Simulation summary

At the r2SCAN meta-GGA level, hexagonal ZnO (zinc oxide) [P63mc] (hexagonal wurtzite, shear plane (11-20), shear direction [0001], cell otherwise free to deform) shows a distance between the Zn-O neighbours that the load stretches most (at 17.5% shear strain) of 1.984 Å, a distance between the Zn-O neighbours that the load stretches most (at 21% shear strain) of 1.989 Å and a distance between the Zn-O neighbours that the load stretches most (at 24.5% shear strain) of 1.995 Å.